First-principles data

At the r2SCAN+U level, MnVF5 [C2/c, No. 15] shows a C44 of 19.4 GPa, a C55 of 62.3 GPa, a C66 of 14.5 GPa, a C15 of 59.0 GPa, a C25 of -21.7 GPa and a C35 of -18.3 GPa.
According to r²SCAN, LaMnN2 [P1] has a C24 of 5.1 GPa, a C25 of 0.5 GPa, a C26 of -9.8 GPa, a C34 of 1.4 GPa, a C35 of 0.6 GPa and a C36 of 0.3 GPa.
According to r2SCAN+U, InCrVF6 [P312, No. 149] has a C11 of 77.6 GPa, a C12 of 45.6 GPa, a C13 of 26.3 GPa, a C33 of 41.2 GPa, a C44 of 10.5 GPa and a C15 of 3.1 GPa.
According to r²SCAN, Ba2SrB18 [P4/mmm, No. 123] has a C11 of 409 GPa, a C12 of 22.1 GPa, a C13 of 22.6 GPa, a C33 of 407 GPa, a C44 of 101 GPa and a C66 of 104 GPa.